trigonal ZrSnSe₂Te₂ in P3m1, no. 156 by vdW-DF2 → D(E) averaged from about 0.2 eV below to about 0.2 eV above E_F 0.322 states/eV per atom